When SrMg2PtGe (space group I4mm) is calculated with rVV10, the N(E) within ~0.4 eV of EF is 0.459 states/eV per atom.
When Ga at the Cu position (site 2 of 3) in η2-AlCu (20% Ga doping) is calculated with r2SCAN+SOC, the N(E) within ~0.4 eV of EF is 0.262 states/eV per atom.
When S substituting for I (5-fold site) in Ba4PoI4 (space group C2/m) (1 in 12) is calculated with r2SCAN+SOC, the N(E) within ~0.4 eV of EF is 0.441 states/eV per atom.
When Cd substituting for Zn (next to 4 Mg and 8 Pt) in MgPt4Zn3 (space group I4/mmm) (1 in 15) is calculated with r2SCAN, the N(E) within ~0.4 eV of EF is 0.222 states/eV per atom.